First-principles data

1. hexagonal Sc<sub>3</sub>Ru<sub>3</sub>Ge<sub>2</sub>Si in P-62m, neutral silicon on the ruthenium site (Si<sub>Ru</sub>), 27-atom cell, from the pure elements: SevenNet-0 (machine-learned potential) formation enthalpy 0.89 eV
2. AgI in P63mc, neutral Ag vacancy (site 2 of 2), 32-atom cell, I-rich: r2SCAN+D3(BJ) formation enthalpy 0.01 eV
3. monoclinic KNaTl<sub>2</sub>Br<sub>4</sub> in P2/m, lead substituting for thallium (Pb<sub>Tl</sub>) (site 1 of 2), 1 in 8: r2SCAN substitution energy 1.54 eV
4. triclinic VSnSe<sub>4</sub> in P-1: r2SCAN magnetization M 0.19 μB per atom
5. tetragonal Ta<sub>2</sub>CuPtPd<sub>12</sub> in I4/mmm: PET-OMAD-S (machine-learned potential) bulk modulus B 207 GPa
6. rhombohedral Sr<sub>2</sub>P (11-20) in R-3m, 11.1 Å film: HISS computed electronic band gap 0.00 eV
7. tetragonal Sc<sub>2</sub>Rh<sub>4</sub>Zn<sub>2</sub>B in I4/mmm: r2SCAN heat of formation -0.78 eV per atom
8. La6In2NO in Fm-3m, Sn substituting for In, 1 in 8: r2SCAN unit-cell edge length a 10.21 Å, mean dopant-site bond length (CN = 12) 3.602 Å, volumetric strain based on volume per atom -0.208 %
9. trigonal Hf<sub>3</sub>Sn<sub>2</sub>S<sub>2</sub>Se<sub>8</sub> in P-3m1, lead substituting for tin (Pb<sub>Sn</sub>), 1 in 6: HISS computed E<sub>LUMO</sub> − E<sub>HOMO</sub> 0.744 eV
10. HfGe<sub>2</sub>, (100) slab, about 8 Å thick, with Pb for the outermost Ge: optB88-vdW density of states within about 0.2 eV of the Fermi energy 0.571 states/eV per atom
11. monoclinic Hf<sub>2</sub>TiC<sub>2</sub> (100) in C2/m, 9.5 Å film: PET-OMat-S (machine-learned potential) E<sub>surf</sub> 2.34 J m⁻²
12. orthorhombic GaAl<sub>7</sub>Sb<sub>8</sub> in Pmm2: PBEsol average volume per atom 29.3 Å3/atom
13. monoclinic InGa<sub>2</sub>PSb<sub>2</sub> (010) in Cm, 8.5 Å film: LDA (remark: doubtful: it includes the strain energy of another functional's geometry) E<sub>surf</sub> 0.62 J m⁻²
14. TaMo3Se6Te2 in P3m1, V substituting for Mo (site 2 of 3), 1 in 9: r2SCAN+rVV10 unit-cell edge length a 3.403 Å, unit-cell parameter c 26.43 Å, mean dopant-site bond length (CN = 6) 2.500 Å, volumetric strain based on volume per atom -0.445 %
15. orthorhombic NbCoTe<sub>2</sub> in Cmce, 2D form, 1 layer: HISS density of states within about 0.2 eV of the Fermi energy 0.322 states/eV per atom
16. tetragonal Ta<sub>3</sub>NbCo<sub>8</sub> in P-4m2: PBEsol+DMFT largest local d moment surviving at long times in the paramagnet 0.276 μ_B, largest instantaneous d-shell magnetic moment 1.755 μ_B
17. orthorhombic Sr<sub>2</sub>CdAsSb in Cmc2<sub>1</sub>, silicon substituting for antimony (Si<sub>Sb</sub>), 1 in 6: optB88-vdW (remark: doubtful: it includes the strain energy of another functional's geometry) substitution energy 1.92 eV
18. tetragonal Hf<sub>4</sub>TaN<sub>4</sub> (001) in I4/m, 6.8 Å film: SCAN+rVV10 work function 3.18 eV
19. In7GaAl2P6As4 in C2: HSE06 heat of formation -0.40 eV per atom
20. Sc2S3 in Fddd, Nb substituting for Sc (site 1 of 2), 1 in 16: PBEsol (remark: doubtful) net μ<sub>spin</sub> per cell 0.321 μ_B, largest local magnetic moment (spin contribution) 0.139 μ_B
21. TiCoNi6 in P4/mmm: BEEF-vdW density of states within about 0.4 eV of the Fermi energy 1.104 states/eV per atom, spin polarization near the Fermi level -57.23 %, largest local magnetic moment (spin contribution) 1.848 μ_B
22. tetragonal BaPtGa<sub>3</sub> (100) in I4mm, 13.4 Å film: PBEsol density of states within about 0.2 eV of the Fermi energy 0.598 states/eV per atom
23. rhombohedral Ti<sub>3</sub>VTe<sub>8</sub> in R-3m, neutral interstitial nitrogen (N<sub>i</sub>), 24-atom cell: r2SCAN+D3(BJ) maximum change in position of a host atom 0.639 Å
24. P<sub>2</sub>WO<sub>8</sub>, silicon substituting for phosphorus (Si<sub>P</sub>) in a sheet, 1 in 6: r2SCAN (remark: doubtful) work function 9.90 eV